Simulation summary

Calculations on the gas-phase reaction SnCl3(hmds) → SnCl3 + hmds (hmds: bis(trimethylsilyl)amido) with a collision-limit estimate on CCSD(T)//PBE0-D3(BJ) (remark: not checked against measurements) yield a maximum possible log10 k∞ at 200 °C, k∞ in s⁻¹ of -16.5, a maximum possible log10 k∞ at 300 °C, k∞ in s⁻¹ of -10.0 and a maximum possible log10 k∞ at 400 °C, k∞ in s⁻¹ of -5.4.
With r2SCAN+rVV10, we obtain for adsorbed C2H4 on clean AlN(10-10) (coverage 1.08 per nm², intact) a shortest bond length between an C atom of the adsorbate and an Al atom of the surface of 1.97 angstrom, a shortest bond length between an C atom of the adsorbate and an N atom of the surface of 1.52 angstrom, a largest change in d(C–C) from the free to the adsorbed molecule of 0.223 angstrom and a largest C-H bond length change upon adsorption of 0.014 angstrom.
Calculations on the reaction P-O + H2O → P-OH + H-O of one molecule with one P-O bond in borophosphosilicate glass with three B and two P to 14 Si (modelled as Si28B6P4O75) (at one 1.57 Å bond picked for a low transition state, with the attacked P bonded to 4 O, and the leaving O to 1 P and 1 Si at an angle of 128° to the bond) with r2SCAN+rVV10 (remark: the glass is a bond-switching model; the highest of 2 saddles; the H passes by way of another atom; a higher saddle may lie on the way) yield a computed HOMO–LUMO gap of the transition-state cell at Γ of 5.30 eV.
Calculations on interstitial H near the interface of nitrided SiO2 on 4H-SiC(11-20) (5.3 Å into the 4H-SiC from interface 2, bonded to 1 C + 1 Si at charge +1, bonded to 4 Si at charge -1, Fermi level at the VBM of 4H-SiC, against H2 molecules) with HSE06 hybrid DFT (remark: one site in one model; not checked against measurements) yield a defect formation energy in charge state +1 of 0.57 eV and a defect formation energy in charge state 0 of 2.99 eV.
With r2SCAN meta-GGA, we obtain for a pair made of the oxygen vacancy and the hydrogen interstitial in monoclinic hafnium oxide (P21/c) (charge -2, at a 4-fold site of O, C1 symmetry) a defect bond length d_H-Hf (shortest) of 1.953 angstrom and a total magnetic moment (spin contribution) of 1 Bohr magnetons.
With RPBE//rev-vdW-DF2, we obtain for the reaction Mo(PhEt)2* → Mo(cyclo[C(CHCH3)CHCHCHCHCH])(PhEt)* + H* on Mo(110) (PhEt: ethylbenzene) (remark: this method puts whole depositions too far uphill) a reaction energy for separately adsorbed reactants and products of -2.18 eV.
Calculations on wurtzite AlN alloyed with Ca and Hf at 16.7% and 16.7% of the cation sites, respectively (stress-free, one quasi-random Al32Ca8Hf8N48 cell) with DFT (PBEsol) (remark: the same calculation in r2SCAN+rVV10 missed its lab check) yield a piezoelectric coupling coefficient kt^2 of 12.5 %.
Calculations on an O atom (bonded to 3 In and 1 Zn at 2.04 to 2.34 Å) in amorphous indium-zinc oxide (1:1 In:Zn) (defect-free, quenched sample 1) with LAK on r2SCAN geometries (remark: such values missed their lab check; a learned potential made the glass) yield a C_Q (e²qQ/h) of ¹⁷O of 3.61 MHz.
With a collision-limit estimate on ωB97M-V//PBE0-D3(BJ), we obtain for the gas-phase reaction HfF → Hf + F (remark: not checked against measurements; spin-orbit coupling is treated only roughly) a maximum possible log10 k∞ at 200 °C, k∞ in s⁻¹ of -56.1, a maximum possible log10 k∞ at 300 °C, k∞ in s⁻¹ of -43.6 and a maximum possible log10 k∞ at 400 °C, k∞ in s⁻¹ of -34.9.
With HSE06 ΔSCF on r2SCAN geometries, we obtain for interstitial C next to interstitial N in diamond cubic Si (Fd-3m) (charge -1, atom: C with 3 Si at 1.77 to 1.80 Å, part of the defect) (remark: such values missed their lab check; one k-point can split like atoms by about 0.3 eV) a ΔEB(C 1s) relative to C_Si (q = 0) of -3.46 eV.
With r2SCAN+rVV10//rev-vdW-DF2, we obtain for Ru(10-11) with adsorbed C2H6 (remark: the same calculation in rev-vdW-DF2 missed its lab check) an adsorbate binding energy (negative = attractive) of -0.48 eV and an E_form using CH4 gas and H2 gas as references of 0.32 eV.
Calculations on an O atom (bonded to 2 In and 1 Zn; 2.85 Å from the defect) at an O vacancy holding one H (charge -1; as H on metal; the missing O was bonded to 1 In, 1 Ga and 1 Zn; nearest metals Ga at 1.6 Å, In at 2.2 Å, Zn at 2.9 Å, In at 3.3 Å and In at 3.5 Å) in amorphous 5:1:6 indium-gallium-zinc oxide with r2SCAN meta-GGA (remark: not checked against measurements; a learned potential made the glass; it may ionize in a larger cell; metals trap two of the electrons, and in HSE06 such forms are almost never as stable as charge +1; without the cell's charged background, about 0.2 eV higher per unit of positive charge; with the core hole its sign may differ) yield an initial-state ΔBE(O 1s) vs. the O mean in the defect-free film of -0.27 eV and an initial-state contribution to the O 1s binding energy shift, referenced to the same atom with no defect present of 0.09 eV.
Calculations on Hf0.5Zr0.5O2:Sm (Pca2₁, 6.25% cation-site substitution, 1.56% of O sites vacant for charge balance) (stress-free, one quasi-random Hf15Zr15Sm2O63 cell) with HSE06 hybrid DFT (remark: not checked against measurements) yield a mean high-frequency relative permittivity of 4.50.
With HSE06 hybrid DFT, we obtain for substitutional tin on the gallium site in β-gallium oxide (octahedral Ga site, charge +1) a Sn self-force constant along the softest principal axis of 23.2 eV/Å², an on-site IFC of Sn (intermediate axis) of 30.3 eV/Å² and an on-site force constant of Sn along the stiffest direction of 33.8 eV/Å².
Calculations on the reaction Cl* + H* → HCl(g) (recombinative desorption) at neighbouring atoms of two dimers in one row (Ge-Cl and Ge-H) on otherwise H-covered Ge(001)-2×1, with one C atom as the first atom's partner in its dimer (2.56 nm² cell) with r2SCAN+rVV10 yield a zero-point energy correction to the reaction energy to the separated products of -0.07 eV.
With ωB97M-V//ωB97X-D3(BJ), we obtain for gaseous CaF (name: calcium monofluoride) a Ca 4s component of the MO emptied upon vertical ionization of 87 %, a residual weight of the vertically ionized orbital after projecting out the occupied free-atom shells of 12 % and an RMS radius of the orbital vacated by vertical ionization of 2.2 angstrom.
With ωB97M-V//ωB97X-D3(BJ), we obtain for the Y⁺ + Br + 2e⁻ channel of gas-phase YBr electron ionization (remark: not checked against measurements; includes a large, rough spin-orbit shift; a ground state's spin is unsure; spin-contaminated) a thermochemical threshold Eth(0 K) of 10.61 eV.
Calculations on a Zn atom (bonded to 4 O; 3.66 Å from the defect) at an O vacancy (charge +2; the missing O was bonded to 1 Ga and 3 Zn; nearest metals Ga at 2.1 Å, Zn at 2.2 Å, Zn at 2.4 Å, Zn at 3.1 Å and Zn at 3.1 Å) in amorphous Ga-Zn oxide (Ga:Zn = 1:2) with r2SCAN meta-GGA (remark: not checked against measurements; a learned potential made the glass; without the cell's charged background, about 0.2 eV higher per unit of positive charge; with the core hole its sign may differ) yield an initial-state ΔBE(Zn 1s) vs. the Zn mean in the defect-free film of 0.15 eV and an initial-state contribution to the Zn 1s binding energy shift, referenced to the same atom with no defect present of 0.29 eV.
Calculations on Al_Si in the Ru(0001)/a-SiO2/Ru(0001) stack with 1.1 excess O per nm² (5.0 Å from the electrode's outer plane at interface 1, in the amorphous SiO2, at a site bonded to 4 O, 10.5×10¹³ per cm²) with r2SCAN meta-GGA (remark: one site in one model; includes another atom's leaving its site; includes a wider rearrangement of the stack; not checked against measurements) yield a formation energy at the electrode's Fermi level (against fcc Al and Si) of -0.45 eV.
Calculations on Ta3Be2 (P4/mbm) (r2SCAN structure) with HSE06 hybrid DFT yield a specific Sharvin conductance, (001) plane of 0.961 ×10¹⁵ S/m², a specific Sharvin conductance, (100) plane of 0.677 ×10¹⁵ S/m², a specific Sharvin conductance, (110) plane of 0.661 ×10¹⁵ S/m², a specific Sharvin conductance, (101) plane of 0.917 ×10¹⁵ S/m² and a specific Sharvin conductance, (111) plane of 0.880 ×10¹⁵ S/m².
With r2SCAN meta-GGA, we obtain for CaPtSi (Pnma) (r2SCAN structure, axes b < a < c) an a-axis ρ₀λ figure of merit in the constant-mean-free-path approximation of 21.4 ×10⁻¹⁶ Ω m², a product of bulk resistivity and electron mean free path for current along b, with constant mean free path of 12.1 ×10⁻¹⁶ Ω m², a ρ₀λ product along c (constant mean free path approximation) of 16.8 ×10⁻¹⁶ Ω m² and a ρλ product (constant mean free path, from the direction-averaged conductivity) of 15.9 ×10⁻¹⁶ Ω m².
With transition-state theory on rev-vdW-DF2//r2SCAN+rVV10, we obtain for the reaction [C8H19O3P]* + Mo(CO)6 → [C8H19O3P]Mo(CO)5* + CO at a full inhibitor layer of octylphosphonic acid (bound by OctPO3H2 → PC8H18O3* + ½ H2; 5.4 per nm²) on W(110) (clean surface) (1.48 nm² cell, gas at 10 Pa) (remark: not checked against measurements; from a constrained structure, not a true saddle; the final products' energy is unknown; with estimated vibrations) a log10(net TOF / s⁻¹) at 150 °C, without competing reactions of -83.9, a log10(net TOF / s⁻¹) at 250 °C, without competing reactions of -68.3 and a log10(net TOF / s⁻¹) at 350 °C, without competing reactions of -57.7.
Calculations on bcc W(110) capped with a thin melt-quenched SiOCH layer (layer of 51 atoms per nm², mean of 2 samples, 114 Å² surface cell) with r2SCAN meta-GGA (remark: not checked against measurements; a learned potential made the layer) yield a fraction of reflected electrons with conserved in-plane wavevector of 0.36 and a R_inter (fraction of electrons reflected into another band) of 0.36.
Calculations on the reaction Ru(cod)(CO)3(g) → Ru(s) + 13/2 C(s) + 3/2 CO2(g) + 3 CH4(g) (cod: 1,5-cyclooctadiene) with r2SCAN+rVV10//rev-vdW-DF2 (remark: this method missed its lab check, putting depositions too far uphill) yield a reaction energy without zero-point or thermal corrections of -4.63 eV, a ΔG at 200 °C with each gas at 1 bar of -6.88 eV, a ΔG at 300 °C with each gas at 1 bar of -7.31 eV and a ΔG at 400 °C with each gas at 1 bar of -7.72 eV.
Calculations on Cu migration by the vacancy mechanism in NiSi (Pnma) (on Si's site, paired with a vacancy of Si, axes b < a < c) with PBEsol on r2SCAN geometries (remark: not checked against measurements) yield a solute–vacancy binding energy (positive = attractive) of -0.16 eV.
With r2SCAN with semicore states, we obtain for an O atom (bonded to 1 In, 1 Ga and 1 Zn at 1.83 to 2.12 Å) in amorphous 4:2:3 indium-gallium-zinc oxide (defect-free, quenched sample 3) (remark: such values missed their lab check; a learned potential made the glass) a C_Q (e²qQ/h) of ¹⁷O of 4.50 MHz.
With r2SCAN meta-GGA, we obtain for interstitial H near the interface of Hf0.5Zr0.5O2/SiO2 on Si(001) (0.3 Å into the amorphous SiO2 from interface 4, the lower (001) face of Si against SiO2, bonded to 1 O at charge +1, bonded to 1 Si at charge -1, Fermi level at the VBM of Si, against H2 molecules) (remark: one site in one model; not checked against measurements) a defect formation energy in charge state +1 of 0.68 eV and a defect formation energy in charge state 0 of 1.44 eV.
With PBE0-D3(BJ)//ωB97X-D3(BJ), we obtain for gaseous Hf(MeCp)2Me(OMe) (name: methoxo(methyl)bis(methylcyclopentadienyl)hafnium) (remark: not checked against measurements) an IP_vert of 7.68 eV and an adiabatic ionization energy of 7.37 eV.
Calculations on polar orthorhombic (Pca21) Hf0.5Zr0.5O2 with Ga on 6.25% of the cation sites and compensating vacancies on 1.56% of the O sites (clamped to the polar phase's (111) plane at -1% biaxial strain, in its own lowest orientation, one quasi-random Hf15Zr15Ga2O63 cell) with HSE06 on r2SCAN+rVV10 geometries (remark: not checked against measurements) yield a computed Eg (counting any defect levels) of 5.21 eV.
Calculations on dissociative ionization of gaseous SnCl(OH)3 by electron impact to give SnCl(OH)2 + OH⁺ + 2 e⁻ with CCSD(T)//ωB97X-D3(BJ) (remark: not checked against measurements) yield a thermochemical threshold Eth(0 K) of 16.75 eV.
Calculations on a C atom (bonded to H and 2 C; C-C 1.39 Å; the lower in binding energy of 2 such; one of 2 alike) of gaseous trimethoxy(phenyl)silane (SiPh(OMe)3) (isolated molecule) with r2SCAN+rVV10 yield a r(C-H) of 1.08 angstrom.
With PBE0-D3(BJ)//ωB97X-D3(BJ), we obtain for the gas-phase reaction Hf(CH3O)(MeCp)2(CH3) + cyclo[NHSiH2NHSiH2] → Hf(cyclo[NSiH2NHSiH2])(CH3O)(MeCp)2 + CH4 (second reactant: a molecular model of a silazane ring of two Si; surface modeled: silicon nitride) (remark: not checked against measurements; a structure keeps a stray imaginary mode) a Δ‡H at 298 K (singlet PES, referenced to separated reactants) of 52.5 kJ mol⁻¹.